Simulation summary

## amorphous In-Zn oxide (In:Zn = 2:1), O atom (bonded to 3 In and 1 Zn; 3.57 Å from the defect) (the lower in coupling of 2 such) at an O vacancy (charge +2; the missing O was bonded to 3 In; nearest metals In at 2.0 Å, In at 2.5 Å, In at 3.4 Å, In at 3.5 Å and In at 3.7 Å)
DFT (r2SCAN) results
remark: such values missed their lab check; a learned potential made the glass
C_Q(¹⁷O): 2.54 MHz
quadrupolar asymmetry parameter η<sub>Q</sub>: 0.74

## abstraction Pt(CH<sub>3</sub>)<sub>2</sub>(CO)<sub>2</sub>(g) + CH<sub>3</sub>(g) → Pt(CH<sub>2</sub>)(CH<sub>3</sub>)(CO)<sub>2</sub>(g) + CH<sub>4</sub>(g)
transition-state theory with Eckart tunneling on ωB97M-V//ωB97X-D3(BJ) results
remark: not checked against measurements
high-pressure-limit log₁₀(reaction efficiency per collision) at 100 °C: -9.8
high-pressure-limit log₁₀(reaction efficiency per collision) at 200 °C: -8.8
high-pressure-limit log₁₀(reaction efficiency per collision) at 300 °C: -8.0
high-pressure-limit log₁₀(reaction efficiency per collision) at 400 °C: -7.4

## amorphous indium-zinc oxide (5:1 In:Zn), O atom (bonded to 2 In and 2 Zn at 1.97 to 2.28 Å), pristine, quenched model 4
DFT (r2SCAN) results
remark: such values missed their lab check; a learned potential made the glass; the sign means little, as η is near 1
C_Q(¹⁷O): -3.09 MHz
quadrupolar asymmetry parameter η<sub>Q</sub>: 0.91

## the gas-phase dissociative ionization e⁻ + RuH(hfac)(CO)2 → RuH(CO)2⁺ + hfac + 2 e⁻, hfac: hexafluoroacetylacetonato
r²SCAN-D4//ωB97X-D3(BJ) results
remark: not checked against measurements
thermodynamic threshold (T = 0 K): 12.36 eV

## interstitial F near the interface of amorphous Al2O3 on amorphous InGaZn4O7, 0.3 Å into the amorphous Al2O3 from interface 1, bonded to 2 Al at charge +3, bonded to 1 Al + 1 Zn at charge -1
hybrid DFT (HSE06) results
remark: one site in one model; the glass itself may hold the carrier; includes a wider rearrangement of the stack; involves a charge at which the stack's own anions bond to each other; the defect moves or rebonds away from this site; not converged with the cell's size; its depth differs with its charge; this method missed its lab check; includes rebonding
configuration-coordinate difference ΔQ between the +3 and -1 charge states: 21.0 amu^½ Å

## fluorinated α-Al<sub>2</sub>O<sub>3</sub>(0001) with 10.2 F/nm², ligand transfer F* + SiHCl(CH3)2 → Cl* + SiHF(CH3)2, which hands Cl to a top Al atom (originally bonded to 2 O and 2 F), periodic surface cell, 1.37 nm² in area
HSE06-D3(BJ)//r²SCAN+rVV10 results
remark: r2SCAN+rVV10 missed its lab check on barriers; a more strongly bound state lies off this path; the starting site has a lower form
effective activation energy E<sub>a</sub>,eff (largest uphill climb from any state to a later one, desorption included): 0.66 eV

## TS1 for Si–Ge bond cleavage in Si(OH)<sub>3</sub>-Ge(SiH<sub>3</sub>)<sub>3</sub> (SiGe cluster model) by aqueous HF<sub>2</sub>⁻, 3 further explicit waters, etchant at 1 mol/L, associative path; at this point: Si-F forms and H transfer
ωB97M-V/SMD//B3LYP-D4 results
Wiberg bond index (WBI) for the Si-Ge bond to the departing group: 0.83
IAO partial charge of the central Si: 1.60 e
IAO charge on the leaving Ge: -0.36 e
Wiberg bond index (WBI) for the incipient Si–F bond: 0.21

## amorphous mixed oxide of indium, gallium and zinc in the atomic proportions 2:3:1, Ga atom (bonded to 4 O; to 5 O without the defect; 3.00 Å from the defect) at interstitial H (charge -1; as H on metal; nearest metals Ga at 1.7 Å, In at 1.9 Å, Ga at 2.8 Å, Ga at 3.0 Å and Ga at 3.0 Å)
DFT (r2SCAN) results
remark: not checked against measurements; a learned potential made the glass; usually not the lowest form at this charge; without the cell's charged background, about 0.2 eV higher per unit of positive charge; with the core hole its sign may differ
initial-state gallium 1s core-electron binding energy minus its mean value in the film without defects: 0.22 eV
initial-state ΔBE(Ga 1s) vs. the same atom without the defect: -0.06 eV

## 4H-silicon carbide, fluorine replacing carbon neighboring titanium replacing silicon, 4H polytype, charge 0, spin 1/2, on the hexagonal site of Si and the quasi-cubic site of C, about Cs symmetry, nucleus: F with 1 Si at 1.62 Å and 1 Ti at 2.02 Å, part of the defect, 2.02 Å from the atom with the most spin
hybrid DFT (HSE06) results
remark: in a test radical the isotropic part was over 25% off the all-electron value
smallest-magnitude principal value of the ¹⁹F hyperfine tensor: -18.0 MHz
¹⁹F principal hyperfine coupling constant (intermediate in magnitude): -32.1 MHz
principal fluorine-19 hyperfine coupling of greatest magnitude: 167 MHz
core-polarisation correction to a<sub>iso</sub>(¹⁹F): -44.9 MHz

## InGaZnO<sub>4</sub> (amorphous, quench rate = 3 K/ps), Zn atom (bonded to 4 O; 2.18 Å from the defect) at an O vacancy (charge 0; the missing O was bonded to 2 In and 2 Zn; nearest metals In at 1.9 Å, In at 1.9 Å, Zn at 2.2 Å, Zn at 2.3 Å and Ga at 3.4 Å)
LAK on r²SCAN geometries results
remark: such values missed their lab check; a learned potential made the glass
⁶⁷Zn quadrupole coupling C_Q (eQV_zz/h): -25.5 MHz

## amorphous MgAl2O4, one Ar atom, at one cell's bottleneck, in a ring of 3 Al, 3 Mg and 6 O atoms, centred 1.5 Å from the nearest atom of the undisturbed glass, closest contact Ar to Mg 2.57 Å, at the transition state
r²SCAN+rVV10 results
remark: a learned potential made the glass; bonds of the glass change
rigid-host harmonic ω<sub>max</sub> of the guest: 230 1/cm
harmonic wavenumber ν̃ of the 2nd highest guest mode in a rigid glass matrix: 180 1/cm

## (V_O + F) near the interface of cation-terminated In<sub>0.5</sub>Ga<sub>0.5</sub>As(001) with overlying Al<sub>2</sub>O<sub>3</sub>, distance into In<sub>0.5</sub>Ga<sub>0.5</sub>As from interface 1: 0.1 Å (upper cation-terminated (001) face of In<sub>0.5</sub>Ga<sub>0.5</sub>As, Al<sub>2</sub>O<sub>3</sub> overlayer)
hybrid DFT (HSE06) results
remark: one site in one model
net spin moment of the cell at charge 0: 1 Bohr magnetons
d<sub>min</sub> of the F atom (bond to Al, q = 0): 1.734 Å
q<sub>IAO</sub>(F), charge state 0: -0.50 e
largest local magnetic moment by Hirshfeld analysis, on In, charge state 0: 0.37 Bohr magnetons

## HfB<sub>2</sub> (hafnium diboride) (P6/mmm, no. 191), sodium hopping between interstitial positions
optB86b-vdW on r²SCAN geometries results
remark: not checked against measurements
barrier to migration parallel to the (001) plane: 0.73 eV
migration energy for three-dimensional diffusion: 2.10 eV

## amorphous-phase In<sub>2</sub>O<sub>3</sub>, In atom (bonded to 6 O; 2.86 Å from the defect) at interstitial H (charge -1; as a hydroxyl; nearest metals In at 2.5 Å, In at 2.6 Å, In at 2.7 Å, In at 2.9 Å and In at 3.0 Å)
DFT (r2SCAN) results
remark: such values missed their lab check, which had only other elements; a learned potential made the glass; it may ionize in a larger cell; metals trap two of the electrons, and in HSE06 such forms are almost never as stable as charge +1
QCC C_Q for In-115: -347 MHz
quadrupolar asymmetry parameter η<sub>Q</sub>: 0.33

## Na/Nb co-doped BaTiO<sub>3</sub> perovskite (2 Na replacing Ba and 2 Nb replacing Ti per 8 f.u.), one special quasirandom structure, stress-free, monoclinic Cm
r²SCAN+rVV10 results
remark: not checked against measurements
ECN of Ba: 11.8
maximum Ba displacement from the ideal position: 0.13 Å
average Ti–ligand bond length: 1.940 Å
length of the shortest bond to any titanium atom: 1.810 Å
ECN of Ti: 5
maximum Ti displacement from the ideal position: 0.24 Å

## CH<sub>3</sub>CH<sub>2</sub>I* → CH<sub>2</sub>CH<sub>2</sub>I* + H* on Ir(111) at a MeCp precoverage of 1.9 nm⁻², slab area 1.61 × 10⁻¹⁴ cm² per cell
harmonic transition-state theory on rev-vdW-DF2 results
remark: this method missed its lab check on clean surfaces' barriers; any barrier to entering the layer is left out; further bonds break past the saddle
log10 of the reactive uptake coefficient at 300 °C, excluding site blocking by the layer: 0.0

## pre-abstraction complex for CrO<sub>2</sub>Cl<sub>2</sub> + SiCl<sub>3</sub> → CrO<sub>2</sub>Cl + SiCl<sub>4</sub> (gas phase), doublet spin state
PBE0-D3(BJ)//ωB97X-D3(BJ) results
remark: not checked against measurements
H<sub>rel</sub> (298 K, separated reactants as zero): -9.5 kJ mol⁻¹

## a-SiO<sub>2</sub> surface at a coverage of 4.1 F nm⁻², etch step (*O)SiF3 + CHF3(g) → *OCHF2 + SiF4(g) (CHF3 breaking the last Si-O back bond; once the site has reacted with 2 HF), Si site with initial Si-F bond lengths of 1.56, 1.57 and 1.57 Å and Si-O of 1.60 Å, cleavage of the 1.60 Å bond, 1.45 nm² surface cell
r²SCAN+rVV10 results
remark: this method missed its lab check on barriers; a lower path may exist; one patch of a glass that a learned potential made; one site of one small amorphous model; the surface is metastable, as it has a lower form
E(TS) − E(adsorbed reactants): 2.92 eV
TS energy relative to isolated reactants: 2.57 eV
reverse barrier height measured from the adsorbed product state: 2.88 eV
largest forward energy span between any two states of the reaction profile, including desorption: 2.92 eV

## ZnO (zinc oxide), gallium replacing zinc neighboring nitrogen replacing oxygen, charge +1, spin 1/2, about Cs symmetry, nucleus: O with 1 Ga at 1.88 Å and 3 Zn at 2.02 to 2.04 Å, 3.03 Å from the atom with the most spin
PBEsol on HSE06 geometries results
isotropic part of the ¹⁷O hyperfine tensor: -0.16 MHz
anisotropic ¹⁷O hyperfine coupling constant b (A∥ = a + 2b): -2.09 MHz
¹⁷O nuclear quadrupole coupling e²Qq/h: -1.75 MHz
Voronoi spin population of the atom: 0.011 electrons

## Si(110) with one F on each top Si atom, etch step (*Si)(*SiF)2SiF + F(g) → Si-F-Si, with the radical bridging the two atoms whose bond has parted (F• breaking the Si-Si chain bond), periodic surface cell, 1.25 nm² in area
rev-vdW-DF2//r²SCAN+rVV10 results
remark: not checked against measurements; a structure isn't fully relaxed
reaction energy with the separated reactants as the zero of energy: -3.04 eV

## bare (110)-oriented RuAl surface, ordered monolayer of the thiol C8H18S (R-SH → RS* + ½ H2, R = octyl), coverage 3.19 molecules nm⁻², 2 per surface cell
rev-vdW-DF2 results
remark: r2SCAN+rVV10's magnetism here may be an artefact
number of tail bonds in the gauche conformation: 0 per cell
average number of bonds to the surface: 2 per molecule
average adsorbate–substrate bond length d(S–Ru): 2.33 Å

## reaction of RuOF<sub>4</sub> with CH<sub>3</sub>OH to form RuO(CH<sub>3</sub>O)F<sub>3</sub> and HF in the gas phase
ωB97X-D3(BJ) results
r(Ru–F) of the reacting bond in the first reactant: 1.83 Å
first-reactant Mayer bond order for the Ru–F bond that undergoes reaction: 0.83
Hirshfeld charge q_Ru in reactant 1: 1.00 e
reacting H-O bond distance in reactant 2: 0.96 Å
Mayer bond order in reactant 2 of the H–O bond involved in the reaction: 0.98

## Si<sub>0.5</sub>Ge<sub>0.5</sub>(100)(2×1) surface with one hydrogen atom bonded to each end of every dimer, F atom (bonded to Si of the surface; F-surface Si 1.62 Å; one of 2 alike) of reacted ClF3 (split into Cl (on Si) and 3 × F (on Si)), adsorbed at an areal density of 0.82/nm²
r²SCAN ΔSCF on r²SCAN+rVV10 geometries results
remark: not checked against measurements; one random arrangement of the alloy; other products may be lower
ΔBE F 1s vs. gaseous ClF<sub>3</sub> reference averaged over 3 F atoms bonded to Cl: -2.97 eV
initial-state effect on the fluorine 1s binding-energy shift with respect to F bound to Cl in gas-phase ClF<sub>3</sub>, an average over 3 such atoms: -1.45 eV
final-state component of the F 1s core-level shift (CLS) vs. F bonded to Cl in gas-phase ClF<sub>3</sub>, mean of 3 such atoms: -1.52 eV

## AlN (aluminum nitride), magnesium replacing aluminum neighboring a hydrogen interstitial, charge +1, spin 1/2, about Cs symmetry, nucleus: Al with 4 N at 1.87 to 1.91 Å, 1.91 Å from the atom with the most spin
hybrid DFT (HSE06) results
remark: the isotropic part lacks core polarization
a<sub>iso</sub>(²⁷Al): -27.7 MHz
b(²⁷Al) = (A<sub>∥</sub> − A<sub>iso</sub>)/2: 1.71 MHz